Simulation summary

Crystal  Space group  System  Method  Result
Sn2S3Se  P3m1, no. 156  (0001) plane strained biaxially by +1%  optB88-vdW  calculated band gap 0.40 eV
AlGa2ScO6  Cm, no. 8  -  MACE-MPA-0 (machine-learned potential)  shear modulus (Hill average) 72.50 GPa; Young's modulus (Hill average) 187.8 GPa; Poisson's ratio (Hill average) 0.295; longitudinal speed of sound in a polycrystal 7.370 km/s; transverse speed of sound in a polycrystal 3.974 km/s; elastic Debye temperature 591.8 K
NbYCS  R3m, no. 160  at 1.5 GPa  r2SCAN  volume 15.8 Å³ per atom
GeSb2S2Te2  Cm, no. 8  -  PET-OMat-S (machine-learned potential)  lowest optical phonon at the zone centre (negative if imaginary) -142.0 cm⁻¹